Computed values

orthorhombic Sr₂PdSn₃ [Fmmm, no. 69], Pt_Pd, 1-in-4 replacement / vdW-DF-cx / average DOS within approximately ±0.4 eV of the Fermi level: 0.446 states/eV per atom
InAl2NAs2 [P3m1], (11-20) surface, 5.8 Å film / N12-SX / E_vac − E_VBM: 5.47 eV
rhombohedral Ba₅La₃S₈ [R3̄m, no. 166], Se_S (next to 4 Ba and 2 La), 1-in-16 replacement / r2SCAN+D3(BJ)-ATM / substitutional energy: 0.39 eV
rhombohedral InAl₃BAs₅ [R3m, no. 160] / PET-OMAD-S (machine-learned potential) / atomic volume: 22.1 A^3/atom
Zr2Rh2Ag [P4/mbm] / SCAN+rVV10 (remark: doubtful: it includes the strain energy of another functional's geometry) / ΔE_f: -0.69 eV per atom
tetragonal YRhAu₂ (100) surface [I4̄m2, no. 119], 10.4-Å-thick slab / r2SCAN / ⟨d_NN⟩: 2.827 angstrom / film thickness measured between the outermost atomic centers: 8.590 angstrom / shortest interatomic distance: 2.746 angstrom
monoclinic In₂Ga₂PAs₃ [Pm, no. 6], V_In (q = 0) (next to 3 As and 1 P), calculated in a cell of 32 atoms / LDA / theoretical E_LUMO − E_HOMO: 0.000 eV
Hf2Se3Te [P3m1], neutral Hf vacancy (site 3 of 4), 36-atom cell / r2SCAN / average DOS within approximately ±0.4 eV of the Fermi level: 0.099 states/eV per atom
Ta4NiAl [P4/mcc], Ga substituting for Al, 1 in 4 / HSE06 / substitutional energy: -0.37 eV
tetragonal Ca₂Mg₃Y [P4/mmm, no. 123], Cd_Mg (14-fold site), 1-in-12 replacement / r2SCAN / substitutional energy: -0.60 eV
GeBiTe3 [P-31m], sheet, 1 layer / PET-MAD-S 1.6+D3(BJ) (machine-learned potential) / cleaving energy: 0.31 J/m^2
VCr₄Al, (101) film, ca. 8 Å thick / PBEsol / total magnetic moment per atom: 0.00 μ_B/atom